| Compound | Symmetry | Case | Method | Remark | Result |
|---|---|---|---|---|---|
| reaction Rh(acac)(CO)2* → Rh(CH3C(O)CHC(CH2)O)(CO)2* + H* on Rh(211) precovered with 1.7 acac per nm² | - | 1.78 nm² cell, acac: acetylacetonate | harmonic transition-state theory on rev-vdW-DF2 | this method missed its lab check on clean surfaces' barriers; any barrier to entering the layer is left out; may be too fast, as any rise to the separated fragments isn't counted | log10 of the unblocked reaction probability per gas-surface encounter at 300 °C (no blocking by the layer) 0.0 |
| reconstructed bare monoclinic HfO2(001) with O then replaced by 2 F at 5.7 per nm² | - | recoil ejection of HfF from the surface, kick along the outward surface normal applied to HfF as a unit, 3 Hf-O and 3 Hf-F surface bonds, Hf 1.69 Å beneath the topmost atom, 1.06 nm² supercell, T = 0 K | r2SCAN+rVV10 on r2SCAN geometries | not checked against measurements | rigid separation energy of neutral HfF from the surface (no atoms relaxed) 21.21 eV |
| oxygen vacancy near the a-La2O3/a-HfO2 interface | - | layer: amorphous HfO2, distance from interface 2: 2.2 Å, bonded atoms: 4 Hf | HSE | one site in one model; this method missed its lab check | effective U for charge state 0 0.86 eV; effective U for charge state -1 0.00 eV |
| GeS2 (amorphous) | - | reaction S-S + CH3OH → S-OCH3 + H-S of one molecule with one S-S bond, at one 2.06 Å bond picked for a low product, with the attacked S bonded to 1 S and 1 Ge, and the leaving S to 1 S and 1 Ge at an angle of 95° to the bond | r2SCAN on r2SCAN+rVV10 geometries | barely checked against measurements; a learned potential made the glass; probably about 0.2 eV too low, to judge by coupled cluster on molecules; the highest of 2 saddles | transition-state energy relative to the gas-phase molecule and pristine glass 3.17 eV; E_a (from the molecule's lowest state next to the bond) 3.24 eV |
| quartz (silicon dioxide) | P3_221 | F(O)–S(O) complex, charge 0, spin 1/2, about C1 symmetry, nucleus: F with 1 Si at 1.58 Å, part of the defect, 2.88 Å from the atom with the most spin | r2SCAN on HSE06 geometries | this charge is never the stable one; in a test radical the isotropic part was over 25% off the all-electron value | ¹⁹F isotropic hfc constant -2.37 MHz; axial component b of the fluorine-19 hyperfine interaction (A∥ = a_iso + 2b) 1.17 MHz |
| non-crystalline In-Ga oxide of metal composition In:Ga = 1:1 | - | Ga atom (bonded to 4 O; 3.08 Å from the defect) at an O vacancy holding two H (charge +2; as one H on metal and a hydroxyl; the missing O was bonded to 3 Ga; nearest metals Ga at 1.9 Å, Ga at 2.0 Å, Ga at 2.4 Å, In at 3.3 Å and Ga at 3.3 Å) | r²SCAN | such values missed their lab check; a learned potential made the glass | quadrupole interaction constant C_Q of the ⁷¹Ga nucleus 14.0 MHz; quadrupolar asymmetry parameter η_Q 0.46 |
| a-In2O3 | - | In atom (bonded to 6 O; 3.44 Å from the defect) at an O vacancy holding one H (charge +1; as H on metal; the missing O was bonded to 4 In; nearest metals In at 2.0 Å, In at 2.4 Å, In at 2.5 Å, In at 2.6 Å and In at 3.4 Å) | HSE06 on r2SCAN geometries | such values missed their lab check, which had only other elements; a learned potential made the glass | indium-115 quadrupolar coupling C_Q 144 MHz |
| ZB Zn0.67Mg0.33O containing scandium dopants on 12.5% of cation sites and compensating cation vacancies at a site fraction of 6.25% | - | cell and ions relaxed to zero stress, single Zn23Mg16Sc6O48 SQS cell | r²SCAN | not checked against measurements | cell parameter a 4.575 angstrom |
| otherwise clean Ge(001)-(2×1) surface | - | reaction AsHC(CH3)3* → AsH* + H* + CH2C(CH3)2(g) (β-hydride elimination; the group's β H atom goes to a surface Ge atom that is two bonds from its site) at the two atoms of one dimer (Ge-AsHC(CH3)3 and Ge-H), lateral cell area of 2.56 nm² | r2SCAN+rVV10 | - | TS distance between the H and Ge atoms that become bonded 1.60 angstrom; transition-state interatomic distance of the C–H bond broken in the reaction 1.94 angstrom; transition-state interatomic distance of the As–C bond broken in the reaction, smaller of two values 2.22 angstrom; TS bond length of the longer of the two As–C bonds that are cleaved 3.03 angstrom; lower bound on ν‡ (imaginary mode, absolute value) 406 1/cm |
| non-crystalline In-Zn oxide of metal composition In:Zn = 1:2 | - | O atom (bonded to 2 In and 1 Zn; 3.64 Å from the defect) at an O vacancy holding one H (charge +1; as H on metal; the missing O was bonded to 1 In and 3 Zn; nearest metals Zn at 1.9 Å, Zn at 2.0 Å, In at 2.3 Å, Zn at 2.6 Å and Zn at 3.4 Å) | r²SCAN | not checked against measurements; a learned potential made the glass; without the cell's charged background, about 0.2 eV higher per unit of positive charge; with the core hole its sign may differ | O 1s XPS binding energy shift (initial-state approximation) referenced to the mean of all O sites in the defect-free film -0.49 eV; initial-state oxygen 1s core-electron binding energy minus that of the same atom without the defect 0.14 eV |
| gaseous TaO2H | - | name: hydridodioxotantalum | G0W0@ωB97X-D3(BJ)//ωB97X-D3(BJ) | not checked against measurements | binding energy of occupied level 7, counted from the highest, with levels of like energy grouped 13.3 eV; binding energy of occupied level 8, counted from the highest, with levels of like energy grouped 27.3 eV |
| monoclinic ZrO2 | P21/c | C on O's site next to Ge on Zr's site, charge +2, at a 3-fold site of O, C1 symmetry, local vibrational mode: the highest of 2, mainly a stretch of O-C | PBEsol at r2SCAN's lattice | its lab check passed, but had no case like this | harm. freq. 1415 1/cm |
| a-In-Ga-O (In:Ga = 1:2) containing an Cl_i defect | - | at a site where it is a chloride anion at net charge -1, Cl bound to In neighbors at 2.50 and 2.77 Å, electron chemical potential at the CBM, μ_Cl = ½μ(Cl2) | DD-PBE0 | a learned potential made the glass; not checked against measurements; one site in one model; includes a lasting rearrangement of the glass | E_f (q = -1) -0.92 eV |
| H-covered Si(110) (one H on each first-layer Si) after incorporating 3.2 HF units per nm² of surface | - | recoil ejection of H from the surface, hydrogen at a depth of 0.03 Å from the slab's highest atom, attached through 1 H–Si bond, recoiling perpendicularly outward, 0 K, 1.25 nm² cell | r2SCAN+rVV10 on r2SCAN geometries | the same calculation in r2SCAN missed its lab check on differences between elements' cohesive energies | E_removal (neutral H to infinite separation, unrelaxed) 3.87 eV |
| aqueous scission of the Si-Si bond in Si(OH)2-Si by water, assisted by NH3, on the edge of a 10-atom silicon cage terminated with H, a cluster model of Si (100) | - | 3 additional explicit H₂O, etchant at 1 mol L⁻¹, associative reaction path | LC-ωPBE-D3(BJ)/SMD//B3LYP-D4 | this method missed its lab check; the change with temperature is unreliable | log10 of the pseudo-first-order Eyring rate constant per bond in s⁻¹ at 80 °C and 1 mol/L etchant 3.7 |
| 4H-polytype SiC(0001) with every topmost Si atom bearing one OH | - | ordered monolayer of the silanetriol C11H26O3Si (O-H* + R-Si(OH)3 → O-Si(OH)2R* + H2O, R = undecyl), packing density 3.49 molecules/nm², 2 per supercell | r2SCAN+rVV10 on rev-vdW-DF2 geometries | not checked against measurements; on the hexagonally stacked one of this polytype's two terraces; the silanes aren't cross-linked | energy of reaction per attached molecule starting from the unfunctionalised substrate and the gas (negative if downhill) -1.29 eV |